First-principles data

Q: What does r²SCAN+U give for MgGeO₃ ilmenite?
A: The net magnetic moment is 0.00 μB per atom.

Q: What does r²SCAN+rVV10 give for Pd₆Se (space group Pnma, orthorhombic)?
A: The net magnetic moment is 0.00 μB per atom.

Task: estimate the r²SCAN+rVV10 result for TlGaSe₂ (space group I4/mcm, tetragonal).
Answer: net magnetic moment 0.00 μB per atom

Task: estimate the r²SCAN+rVV10 result for Ca₂Pd₂Si (space group C2/c, monoclinic).
Answer: net magnetic moment 0.00 μB per atom

Q: What does r²SCAN+rVV10 give for AgZnInSe3 (space group Cm)?
A: The net magnetic moment is 0.00 μB per atom.

Task: estimate the DFT-PBEsol result for Nb36CrSi23 (space group Pmm2).
Answer: net magnetic moment 0.00 μB per atom

Q: What does DFT (r2SCAN) give for HfTi₆Sn₄ (space group R3̄m, rhombohedral) (remark: the magnetic order is undecided)?
A: The net magnetic moment is 0.00 μB per atom.

Q: What does r²SCAN+rVV10 give for Ni₂SbTe (space group P6̄m2, hexagonal)?
A: The net magnetic moment is 0.00 μB per atom.

Task: estimate the DFT (LDA) result for chalcopyrite MgSnAs₂ (space group I4̄2d, tetragonal).
Answer: net magnetic moment 0.00 μB per atom

Task: estimate the r²SCAN+rVV10 result for Ca₂AlO₃Cl (space group P4/nmm, tetragonal).
Answer: net magnetic moment 0.00 μB per atom

Q: What does r²SCAN+rVV10 give for Sr2Mg2P3 (space group C2/m)?
A: The net magnetic moment is 0.00 μB per atom.

Task: estimate the revTPSS result for Pt₂Au (space group P3̄m1, trigonal).
Answer: net magnetic moment 0.00 μB per atom

Task: estimate the r²SCAN+rVV10 result for NiZr2Te4 (space group Cm).
Answer: net magnetic moment 0.00 μB per atom

Task: estimate the hybrid DFT (HSE06) result for ZnGa₃ON₃ (space group P1, triclinic).
Answer: net magnetic moment 0.00 μB per atom

Q: What does DFT (r2SCAN) give for SrAu₂Zn₄ (space group P4₂/mnm, tetragonal)?
A: The net magnetic moment is 0.00 μB per atom.

Task: estimate the r²SCAN+rVV10 result for BaGaBi₂ (space group C2/c, monoclinic).
Answer: net magnetic moment 0.00 μB per atom